First-principles data

With r2SCAN+rVV10, we obtain for 3-atom Cu cluster on the TiN(111) surface terminated with a monolayer of F substituting for the next N layer (most stable of the structures adsorbed flat) (remark: an idealized termination) a d_min(Cu-Cu) in the cluster of 2.28 Å, a shortest distance to a surface F atom of 2.11 Å, an overall charge state of the cluster from Bader charge analysis of 0.72 e, a total Hirshfeld spin moment of the cluster of 0.0 Bohr magnetons and an adhesion energy of the cluster to the support, without cluster relaxation energy (positive = attractive) of 0.69 eV.